Calculated properties

When the gas-phase abstraction Ga(C2H5)3 + Br → Ga(CH3CH)(C2H5)2 + HBr is calculated with ωB97M-V//ωB97X-D3(BJ), the H(products) − H(reactants) at 298 K is 32.9 kJ mol⁻¹, the ΔG_rxn (100 °C, 1 bar) is 20.0 kJ mol⁻¹, the ΔG_rxn (200 °C, 1 bar) is 16.2 kJ mol⁻¹, the ΔG_rxn (300 °C, 1 bar) is 12.4 kJ mol⁻¹ and the ΔG_rxn (400 °C, 1 bar) is 8.5 kJ mol⁻¹.
We ran CCSD(T)//ωB97X-D3(BJ) on the gas-phase protolysis Pt(CH3)(NH2)2Cp + NH3 → Pt(NH2)3Cp + CH4 (remark: the same calculation in ωB97M-V missed its lab check on transition metals' reaction enthalpies; a ground state's spin is unsure) and found that its H(products) − H(reactants) at 298 K is 32.1 kJ mol⁻¹.
When the gas-phase protolysis SiH2Cl2 + CH3CH2OH → SiHCl2OCH2CH3 + H2 is calculated with PW6B95-D3(BJ)//ωB97X-D3(BJ), the H(products) − H(reactants) at 298 K is -109.6 kJ mol⁻¹.
When the gas-phase protolysis Ta((CH3)3CN)(N(CH3)2)3 + CH3CH(CH3)OH → Ta(CH3CH(CH3)O)((CH3)3CN)(N(CH3)2)2 + HN(CH3)2 is calculated with PBE0-D3(BJ)//ωB97X-D3(BJ) (remark: the same calculation in ωB97M-V missed its lab check on transition metals' reaction enthalpies), the H(products) − H(reactants) at 298 K is -62.4 kJ mol⁻¹.